bare (-111) surface of monoclinic HfO2, band of the symmetric C-H stretch of CH3 bonded to Si (3 modes per cell) at the reacting site after the step SiMe3(NMe2) → SiMe3* + NMe2*, 1.3 nm² cell by rev-vdW-DF2 (remark: such values missed their lab check in r2SCAN+rVV10; the product may have lower forms) => intensity-weighted ⟨ν̃_harm⟩ 2929 1/cm
amorphous WO3 surface bearing 4.1 OH groups per square nanometer, a model of the native oxide on W metal, reaction O-H* + Hf(NMe2)4 → O-Hf(NMe2)3* + HNMe2 (Hf(NMe2)4 = tetrakis(dimethylamido)hafnium) at a full inhibitor layer of acetic acid (bound by AcOH + OH* → C2H3O2* + H2O; 3.4 per nm²), 1.46 nm² cell, gas at 10 Pa by transition-state theory on optB88-vdW//r²SCAN+rVV10 (remark: not checked against measurements; from a constrained structure, not a true saddle; may be too low, as electrons probably enter the slab's coarsely sampled conduction band; one patch of a glass that a learned potential made; the true top may be higher; with estimated vibrations) => log10(r_net / s⁻¹) per site at 150 °C, competing reactions neglected 4.1, log10(r_net / s⁻¹) per site at 250 °C, competing reactions neglected 3.3, log10(r_net / s⁻¹) per site at 350 °C, competing reactions neglected 2.0